formula & case & theory & remark & result \\
\hline
gaseous Zr(O)H & name: hydridooxozirconium & ωB97M-V//ωB97X-D3(BJ) & - & Zr 5s share of the extra electron's orbital in the relaxed anion 57 %; Zr 4d share of the extra electron's orbital in the relaxed anion 24 %; share of the extra electron's orbital in the relaxed anion that lies outside the free atoms' occupied shells 14 %; root-mean-square radius of the extra electron's orbital in the relaxed anion 2.3 Å \\
gaseous ZrCp & name: (cyclopentadienyl)zirconium & ωB97M-V//ωB97X-D3(BJ) & spin-contaminated & Zr 5s share of the extra electron's orbital in the relaxed anion 74 %; share of the extra electron's orbital in the relaxed anion that lies outside the free atoms' occupied shells 24 %; root-mean-square radius of the extra electron's orbital in the relaxed anion 2.9 Å \\
gaseous Zr(OH)2 & name: dihydroxozirconium & ωB97M-V//ωB97X-D3(BJ) & - & Zr 5s share of the extra electron's orbital in the relaxed anion 71 %; Zr 4d share of the extra electron's orbital in the relaxed anion 20 %; share of the extra electron's orbital in the relaxed anion that lies outside the free atoms' occupied shells 9 %; root-mean-square radius of the extra electron's orbital in the relaxed anion 2.7 Å \\
gaseous Zr(OH)3 & name: trihydroxozirconium & ωB97M-V//ωB97X-D3(BJ) & - & Zr 5s share of the extra electron's orbital in the relaxed anion 47 %; Zr 4d share of the extra electron's orbital in the relaxed anion 40 %; share of the extra electron's orbital in the relaxed anion that lies outside the free atoms' occupied shells 8 %; root-mean-square radius of the extra electron's orbital in the relaxed anion 2.4 Å \\